Computed values

rVV10 run on Tl3InF4 (space group I4mm) (remark: doubtful: the cell and its end members may not have kept one structure) finished: energy relative to the composition-weighted average of TlF and InF in their P4/nmm forms = -2.550 meV/atom
GGA-PBEsol run on RhAl3 (space group P63/mmc) finished: elastic tensor component C33 = 312.9 GPa, elastic tensor component C44 = 52.83 GPa, Voigt-Reuss-Hill Poisson ratio ν_VRH = 0.328, longitudinal wave velocity of the polycrystalline aggregate = 6.591 km s⁻¹, isotropic aggregate VS = 3.337 km s⁻¹, Debye temperature ΘD from the average sound velocity = 450.4 K
MACE-MPA-0 (machine-learned potential) run on LaLu2Y3Bi6 (space group C2/m) finished: isotropic aggregate VS = 1.838 km s⁻¹, Debye temperature ΘD from the average sound velocity = 191.5 K
rMS-RPBEl run on TiPtHg (space group P4/nmm) finished: volume = 18 Å3/atom
GGA-PBEsol run on In2GaAsPSb (space group Cm) (remark: without LO-TO splitting) finished: highest phonon wavenumber at q = 0 (without LO–TO splitting) = 336 1/cm
GGA-PBEsol run on BaRh3B2 (space group P6/mmm), +1% biaxial strain in the (0001) plane finished: lowest optical phonon frequency at Γ (imaginary shown as negative) = 81.46 1/cm
vdW-DF2 run on Sn2Hg2STe2Se (space group Pm) (remark: doubtful: it relaxed to a cell whose proportions differ from the given one's by over 8%) finished: volume = 33 Å3/atom
SCAN+rVV10 run on La2C2N4ClF (space group Pm) (remark: doubtful) finished: hole eff. mass (directional harmonic avg.) = 2.945 m₀
PET-OMat-S (machine-learned potential) run on CaCuB (space group P-6m2) finished: enthalpy of formation = 0.1 eV atom⁻¹
DFT-LDA run on In3Sn2GeSb3 (space group R3) (remark: doubtful: it includes the strain energy of another functional's geometry) finished: energy relative to the composition-weighted average of InSnSb and InGeSb in their P3m1 forms = 6.227 meV/atom
HSE run on YSc2AlN4 (space group R3m) finished: computed band gap = 1.2 eV
vdW-DF2 run on Al2NP (space group P3m1) (remark: without LO-TO splitting) finished: highest phonon wavenumber at q = 0 (without LO–TO splitting) = 595 1/cm
CHGNet 0.3.0 (machine-learned potential) run on Na3MnH6 (space group R-3), -3.6% equibiaxial strain in (11-20) (remark: without LO-TO splitting) finished: highest phonon wavenumber at q = 0 (without LO–TO splitting) = 2075 1/cm
rMS-RPBEl run on Al8P7As (space group P3m1) (remark: doubtful: it includes the strain energy of another functional's geometry) finished: enthalpy of formation = -0.6 eV atom⁻¹
WC run on NaLi4NBr2 (space group R-3m) finished: computed band gap = 1.4 eV
SevenNet-0 (machine-learned potential) run on PtNiAl2 (space group I-4m2) finished: enthalpy of formation = -0.8 eV atom⁻¹
r²SCAN run on ZnHg4Se2Te3 (space group I-4m2), using the CdHg4Se2Te3 cell parameters finished: lowest optical phonon frequency at Γ (imaginary shown as negative) = 16.62 1/cm
HISS run on MgHg2MnTe4 (space group P-4m2) (remark: not the ground state) finished: maximum spin magnetic moment on a single atom = 4.706 μB
DFT-LDA run on Ba2PdCuAl6 (space group R-3m) finished: N(E) within ~0.2 eV of EF = 0.300 states/eV per atom
WC run on LiHfRhGe (space group F-43m) finished: enthalpy of formation = -0.7 eV atom⁻¹
rVV10 run on Tl3SeCl (space group C2/m) finished: isotropic aggregate VS = 0.857 km s⁻¹, Debye temperature ΘD from the average sound velocity = 90.08 K
MACE-MPA-0 (machine-learned potential) run on Cd2Sn2SSe3 (space group Pmm2) finished: enthalpy of formation = -0.5 eV atom⁻¹
PET-OMat-S+D3(BJ) (machine-learned potential) run on MgScNS (space group P4/mmm) (remark: without LO-TO splitting) finished: highest phonon wavenumber at q = 0 (without LO–TO splitting) = 472 1/cm
DFT-LDA run on Hg2Zn4S3Se3 (space group P3m1), uniaxially strained by -1% along [0001] finished: computed lowest direct bandgap = 0.522 eV
r²SCAN run on Na2Ta2SeS3 (space group P3m1) (remark: without LO-TO splitting) finished: highest phonon wavenumber at q = 0 (without LO–TO splitting) = 388 1/cm
HSE12s run on Ga4BP4Sb (space group R3m), at 6 GPa finished: volume = 19 Å3/atom
PET-OMAD-S (machine-learned potential) run on NbWMo2 (space group F-43m) finished: volume = 16 Å3/atom
r²SCAN+SOC run on AgAu3Br3I (space group Cm) finished: volume = 33 Å3/atom
r²SCAN+D3(BJ) run on AuC2N3 (space group Cmcm), -1.2% equibiaxial strain in (001) finished: computed lowest direct bandgap = 2.391 eV
r²SCAN run on W2Ta (space group Cmcm) finished: computed band gap = 0.0 eV
r²SCAN run on MgZn7O8 (space group P3m1), +3% equibiaxial strain in (0001) finished: elastic strain energy = 13.69 meV/atom, ⟨σ∥⟩ (tension positive) = 5.968 GPa
r²SCAN run on LiTlS (space group P3m1), +2.25% shear strain between [0001] and [1-100] finished: lowest optical phonon frequency at Γ (imaginary shown as negative) = 100.1 1/cm, orientationally averaged electronic relative permittivity εr,∞ = 5.908, direction-averaged n(0) = 2.431